Gd3BiO3 (C2/m) | r²SCAN shifted to the HSE06 gap | onset of direct absorption at 10 per μm: 2.08 eV
KAsOF4 (P2_1/c) | r²SCAN shifted to the HSE06 gap | onset of direct absorption at 10 per μm: 7.46 eV
PaRuV2O8 (Cmmm) | r²SCAN+U shifted to the HSE06 gap | onset of direct absorption at 10 per μm: 2.09 eV | direct absorption at 589 nm: 13 per μm
CaMg14NiO16 (Pmmm) | r²SCAN+U shifted to the HSE06 gap | onset of direct absorption at 10 per μm: 6.91 eV
TlCoNbSe3 (P21/m) | r²SCAN shifted to the HSE06 gap | onset of direct absorption at 10 per μm: 1.15 eV
K3Pu3TeS8 (R-3m) | r²SCAN+rVV10 shifted to the HSE06 gap | onset of direct absorption at 10 per μm: 2.67 eV
K2Fe2CrSe4 (C2/m) | r²SCAN shifted to the HSE06 gap | onset of direct absorption at 10 per μm: 1.74 eV
OsOF4 (P2_1/c) | r²SCAN+rVV10 shifted to the HSE06 gap | onset of direct absorption at 10 per μm: 3.18 eV
ordered TiI0.5Cl1.5 (Pmn2_1) | r²SCAN+U+rVV10 shifted to the HSE06 gap | onset of direct absorption at 10 per μm: 3.84 eV
V2IBr5 (P1) | r²SCAN+U+rVV10 shifted to the HSE06 gap | onset of direct absorption at 10 per μm: 3.00 eV
BaBiS2F (P4/nmm) | r²SCAN shifted to the HSE06 gap+SOC | onset of direct absorption at 10 per μm: 1.55 eV | direct absorption at 589 nm: 39 per μm
Na3PaPu3Te8 (R-3m) | r²SCAN+rVV10 shifted to the HSE06 gap | onset of direct absorption at 10 per μm: 2.93 eV
Ag3SbSe4 (Pmn2_1) | r²SCAN+rVV10 shifted to the HSE06 gap | onset of direct absorption at 10 per μm: 1.66 eV
Rb2SnBr3Cl (Immm) | r²SCAN+rVV10 shifted to the HSE06 gap | onset of direct absorption at 10 per μm: 2.14 eV
Cs4Ga5Al (C2) | r²SCAN shifted to the HSE06 gap | onset of direct absorption at 10 per μm: 1.37 eV
CsPb(BF4)Cl2 (P-4m2) | r²SCAN shifted to the HSE06 gap+SOC | onset of direct absorption at 10 per μm: 4.05 eV